LDA predicts that a neutral Se vacancy (site 4 of 7) in Sn2Pt3S3Se7 in P3m1 (45-atom cell) has a density of states within about 0.4 eV of the Fermi energy of 0.198 states/eV per atom. HISS gives In substituting for Ge (4-fold site) in La2Zn4SnGe3 in C222 (1 in 9) a density of states within about 0.4 eV of the Fermi energy of 0.273 states/eV per atom. HSE06 gives a neutral missing tantalum atom (Va_Ta) (next to 5 Ge, 8 Ta and 2 V) in Ta9VGe6 (tantalum vanadium germanide) in Amm2, orthorhombic (32-atom supercell) a density of states within about 0.4 eV of the Fermi energy of 0.401 states/eV per atom. LDA gives a zirconium-for-plutonium substitution (Zr_Pu) in C15 Ir2Pu (1 out of 8) a density of states within about 0.4 eV of the Fermi energy of 2.038 states/eV per atom, a spin polarization near the Fermi level of 66.22 %, a cell spin magnetic moment of 33.38 μB and a largest single-site spin moment (m_max) of 4.683 μB. HSE06 predicts that a bismuth-for-zirconium substitution (Bi_Zr) in zirconium monosulfide in P4/nmm, tetragonal (1 out of 16) has a density of states within about 0.4 eV of the Fermi energy of 0.464 states/eV per atom. LDA gives Pt2NiPdS8 (platinum nickel palladium sulfide) in P-1, triclinic a density of states within about 0.4 eV of the Fermi energy of 0.307 states/eV per atom. r2SCAN+rVV10 gives CSi2Ge in Pmn2_1, orthorhombic a density of states within about 0.4 eV of the Fermi energy of 0.072 states/eV per atom. r2SCAN+rVV10 gives Pd substituting for Ni in Y12Ni6Sn in Im-3 (1 in 12) a density of states within about 0.4 eV of the Fermi energy of 0.779 states/eV per atom.